Ti2InGe (space group P4/mmm, No. 123) by hybrid DFT (HSE06) (remark: doubtful: it includes the strain energy of another functional's geometry) => heat of formation -0.36 eV per atom
CrPd6In (space group P4/mmm, No. 123), ε = +1.5% along [100], all other strain components zero by DFT (PBEsol) => D(E) averaged from about 0.4 eV below to about 0.4 eV above EF 0.925 states/eV per atom, largest single-site spin moment (m_max) 2.809 Bohr magnetons, E_strained − E_unstrained 2.243 meV/atom, uniaxial stress σ (positive in tension) 3.245 GPa
InAlS2Se (space group Cmc21), +3% biaxial strain in the (010) plane, other dimensions held by r2SCAN+D3(BJ) => reciprocal of the direction-averaged inverse hole effective mass 0.905 m₀, E_strained − E_unstrained 17.58 meV/atom, average in-plane normal stress (+ tensile, − compressive) 3.837 GPa
FeCo2Rh (space group Pmm2) by PBEsol+DMFT (remark: not the ground state) => long-time d-shell moment in the paramagnet (maximum over sites) 1.772 Bohr magnetons, largest instantaneous d-shell magnetic moment 2.398 Bohr magnetons, mass enhancement factor 2.592